DFT results

crystal  symmetry  theory  remark  result
Zn2In3GaO8  R-3m  r²SCAN  doubtful  hole effective mass (harmonic mean over directions) 1.482 m₀
Cd5HgS4Te2  P3m1  PET-OMat-S (machine-learned potential)  -  min. optical phonon freq. at Γ (imag. as negative) 19.81 cm^-1
MgCdHg2S4  I-42m  SOGGA11  without LO-TO splitting  highest-frequency Γ mode without LO–TO splitting 289 cm^-1
Ag2CdSiS3Se  Cm  r²SCAN  -  hole effective mass (harmonic mean over directions) 1.053 m₀
Ba2SiSe5  Cm  GGA-PBEsol  -  effective mass of electrons 0.92 m₀
CuAgGe2N2O2  Pm  GGA-PBEsol  without LO-TO splitting  highest-frequency Γ mode without LO–TO splitting 865 cm^-1
Tl2PBi  I-42d  GGA-PBEsol  -  near-Fermi-level density of states (DOS, window half-width ≈ 0.4 eV) 0.194 states/eV per atom; maximum zone-centre vibrational frequency of the computational cell 266.2 cm^-1
La4Ni3Ir  Pm  GGA-PBEsol  -  heat of formation -0.30 eV/atom